Computed values

amorphous indium zinc oxide with an atomic In:Zn ratio of 1:2, O atom (neighbours Zn at 1.96 Å (which has 5 O), Zn at 1.97 Å (4 O), In at 2.13 Å (6 O), In at 2.25 Å (6 O)), defect-free, melt-quenched sample 5, broadened by 1 eV, energy scale aligned to the experimental peak of ZnO by LAK with a full core hole on r2SCAN geometries (remark: such values missed their lab check; a learned potential made the glass) => O K-edge absorption onset at a cross section of 0.25 Mb 531.79 eV, centre of gravity of the oxygen K-edge X-ray absorption spectrum over 528–548 eV 538.62 eV, energy of the 1st of 3 peaks in the oxygen K-edge X-ray absorption spectrum 534.2 eV, O K-edge photoabsorption peak location (no. 2 of 3) 536.4 eV, O K-edge XAS peak energy E_peak (3rd of 3) 541.9 eV
amorphous indium gallium oxide with an atomic In:Ga ratio of 1:2, O atom (neighbours In at 2.06 Å (which has 5 O), Ga at 2.06 Å (5 O), Ga at 2.07 Å (5 O), In at 2.23 Å (6 O)), defect-free, melt-quenched sample 5, broadened by 1 eV, energy scale aligned to the experimental peak of ZnO by LAK with a full core hole on r2SCAN geometries (remark: such values missed their lab check; a learned potential made the glass) => O K-edge absorption onset at a cross section of 0.25 Mb 531.93 eV, centre of gravity of the oxygen K-edge X-ray absorption spectrum over 528–548 eV 538.58 eV, energy of the 1st of 3 peaks in the oxygen K-edge X-ray absorption spectrum 533.5 eV, O K-edge photoabsorption peak location (no. 2 of 3) 539.3 eV, O K-edge XAS peak energy E_peak (3rd of 3) 541.4 eV
non-crystalline In2O3, O atom (neighbours In at 2.03 Å (which has 5 O), In at 2.06 Å (6 O), In at 2.12 Å (6 O)), defect-free, melt-quenched sample 6, broadened by 1 eV, energy scale aligned to the experimental peak of ZnO by r2SCAN with half a core hole (remark: such values missed their lab check; a learned potential made the glass) => O K-edge absorption onset at a cross section of 0.25 Mb 530.90 eV, centre of gravity of the oxygen K-edge X-ray absorption spectrum over 528–548 eV 538.53 eV, energy of the 1st of 4 peaks in the oxygen K-edge X-ray absorption spectrum 535.1 eV, O K-edge photoabsorption peak location (no. 2 of 4) 536.9 eV, O K-edge XAS peak energy E_peak (3rd of 4) 539.1 eV, position of the 4th of 4 absorption peaks at the O K edge 540.8 eV
amorphous In-Ga-Zn-O (In:Ga:Zn = 3:2:1), O atom (neighbours In at 2.11 Å (which has 6 O), In at 2.16 Å (6 O), In at 2.21 Å (6 O), Zn at 2.22 Å (5 O)), defect-free, melt-quenched sample 6, broadened by 1 eV, energy scale aligned to the experimental peak of ZnO by LAK with a full core hole on r2SCAN geometries (remark: such values missed their lab check; a learned potential made the glass) => O K-edge absorption onset at a cross section of 0.25 Mb 531.39 eV, centre of gravity of the oxygen K-edge X-ray absorption spectrum over 528–548 eV 538.26 eV, energy of the 1st of 4 peaks in the oxygen K-edge X-ray absorption spectrum 532.9 eV, O K-edge photoabsorption peak location (no. 2 of 4) 536.1 eV, O K-edge XAS peak energy E_peak (3rd of 4) 538.1 eV, position of the 4th of 4 absorption peaks at the O K edge 540.5 eV